Task: estimate the DFT-r2SCAN result for an O atom (bonded to 3 In and 1 Zn; 3.56 Å from the defect) at an O vacancy with one H 2.0 Å away (charge -1; as H on metal; the missing O was bonded to 3 In and 1 Zn; the metals nearest to the vacant site are Zn at 1.5 Å, In at 2.0 Å, In at 2.3 Å, In at 2.8 Å and In at 3.0 Å) in amorphous InZnO_x (In/Zn = 1/1) (remark: not checked against measurements; a learned potential made the glass; it may ionize in a larger cell; metals trap two of the electrons, and in HSE06 such forms are almost never as stable as charge +1; without the cell's charged background, about 0.2 eV higher per unit of positive charge; with the core hole its sign may differ).
Answer: O 1s BE shift (initial state only) vs. mean O BE of the defect-free film 0.07 eV and ΔE_B(O 1s, initial state) with respect to the same site in the defect-free cell -0.26 eV

Q: What does PBEsol ΔSCF on r2SCAN+rVV10 geometries give for an O atom (bonded to H and C, and to In of the surface; donating an H bond to O) of intact adsorbed MeOH on bare bixbyite In2O3(111) (coverage 0.56 per nm²)?
A: The O 1s core-level binding energy (CLBE, from the surface's pre-adsorption vacuum level, aligned to one measured peak) is 538.26 eV and the O 1s core-level shift with respect to the substrate line is 3.16 eV.